DFT results

| Compound | Space group | System | expt. | Functional | Remark | Result |
|---|---|---|---|---|---|---|
| YAlO3 | R-3c, rhombohedral | (11-20) facet, 10.6 Å film | - | RPBE | - | IP 6.22 eV |
| TiNbO4 | Pmn21 | - | - | GGA-PBEsol | - | cell volume per atom 11.0 Å³ per atom |
| PbSbAsO6 | P312, trigonal | (11-20) facet, 7.8 Å film | - | HSE06@PBE | - | calculated band gap 3.97 eV |
| Os4Cd3Si3 | C2/m, monoclinic | (100) facet, 14.0 Å film | - | r²SCAN | - | average nearest-neighbor distance 2.509 Å; film thickness (nucleus to nucleus) 12.57 Å; separation of the closest pair of atoms 2.354 Å |
| Zn2AsBr | R3m, rhombohedral | (11-20) facet, 6.1 Å film | - | PBE+D3 | doubtful: it includes the strain energy of another functional's geometry | surface energy γ 0.40 J m⁻² |
| ZrFe6Si3Ge3 | P3m1, trigonal | - | - | TPSS | not the ground state | DOS near E_F (about ±0.4 eV) 0.858 states/eV per atom; spin polarisation near the Fermi level -38.99 %; maximum spin magnetic moment on a single atom 1.402 μ_B |
| Hf2TiS6 | P-3m1, trigonal | In on the Hf site, 12.5% In | - | r2SCAN+D3(BJ) | doubtful | total spin moment m_s of the cell 0.330 μ_B; maximum spin magnetic moment on a single atom 0.015 μ_B |
| MoRh | R-3m, rhombohedral | neutral Rh vacancy, under -1% of biaxial strain in the (0001) plane ({111} on the underlying cubic axes), 32-atom cell, Mo-rich | - | PET-MAD-S 1.6 (machine-learned potential) | - | E_f 2.85 eV |
| In5P2As3 | Cm, monoclinic | Si on the P site (site 2 of 2), 1 in 6 | - | GGA-PBE | doubtful: it includes the strain energy of another functional's geometry | substitution energy E_sub 1.58 eV |
| Bi2Te3 | R-3m, rhombohedral | - | formation enthalpy -78.7 kJ/mol (hexagonal, 298 K) | r2SCAN+rVV10 | doubtful: it includes the strain energy of another functional's geometry | E_form -0.26 eV atom⁻¹ |
| CdNi2O4 | Fd-3m, cubic | - | - | WC | doubtful: it includes the strain energy of another functional's geometry | E_form -0.94 eV atom⁻¹ |
| A15 Nb3Ge | Pm-3n | neutral H interstitial, 32-atom cell, Ge-rich | - | PET-OMat-S (machine-learned potential) | - | E_f -0.20 eV |
| PbCdTe2 | R3m, rhombohedral | 2D sheet, 3 layers | - | LDA | doubtful | IP 4.82 eV |
| InVO4 | I41/a, tetragonal | - | - | GGA-PBE | doubtful: it includes the strain energy of another functional's geometry | E_form -1.92 eV atom⁻¹ |
| SnGeSTe | R3m, rhombohedral | (11-20) facet, 8.2 Å film | - | HSE | - | calculated minimum direct band gap 1.212 eV |
| PbSnSe2 | P4/nmm, tetragonal | (100) facet, 4.3 Å film | - | GGA-PBE | - | IP 4.73 eV |
| rock-salt AlAs | Fm-3m | neutral As-on-Al antisite, 54-atom cell, Al-rich | - | r²SCAN | doubtful | E_f 1.72 eV |
| GeSi3 | R3m, rhombohedral | (11-20) facet, 5.8 Å film, hydrogen-capped | - | GGA-PBEsol | - | calculated minimum direct band gap 1.383 eV |
| Pb2Ge6S3Se5 | - | sheet | - | HSE | - | calculated band gap 1.37 eV |
| CuFeSe2 | P3m1, trigonal | (11-20) facet, 5.9 Å film | - | GGA-PBEsol | - | electron work function 5.36 eV |
| Ga5AlAs6 | R3, rhombohedral | neutral antisite As on the Ga sublattice (site 3 of 3), 48-atom cell | - | r2SCAN+rVV10 | - | calculated largest energy gap near the Fermi level 0.283 eV; calculated E_gap (HOMO-LUMO) 0.216 eV |
| K4HgP2 | R-3m, rhombohedral | Rb on the K site (10-fold site), 1 in 16 | - | HSE06@PBE | - | calculated largest energy gap near the Fermi level 1.608 eV; calculated E_gap (HOMO-LUMO) 1.608 eV |
| InGa3S6 | R3, rhombohedral | - | - | GGA-PBE | doubtful: the gap is so narrow that the bands may be inverted | directional harmonic mean hole mass ⟨1/m_h*⟩⁻¹ 0.625 m_e |
| hR6-CaSi2 | - | - | - | rVV10 | - | DOS near E_F (about ±0.4 eV) 0.176 states/eV per atom |